H-terminated Si(100)-(2×1) (one H per dimer atom), band of the C-N stretch of N bonded to C and Mo (mixed with the Mo-N stretch of N bonded to C and Mo; the 3rd highest in wavenumber of 3 such; 2 modes per cell) at the reacting site after the step Si-H* + Mo(NtBu)2(NMe2)2 → Si-Mo(NtBu)2(NMe2)* + HNMe2, lateral cell size 1.2 nm² by DFT-PBEsol (remark: not checked against measurements; the product may have lower forms; rough, from few k-points) → sum of the two in-plane components of the infrared intensity per cell 120 km/mol